Calculated properties

We ran DFT (PBEsol) on Na₅InS₄ (space group P2₁/m, monoclinic) and found that its harmonic average of the effective mass of holes over crystal directions is 0.638 m₀.

We ran HSE06@PBE on Ge2Sn2S3Se (space group Pm) (remark: doubtful: the gap is so narrow that the bands may be crossed or inverted) and found that its computed smallest valence-to-conduction band gap at the same k-point is 0.061 eV.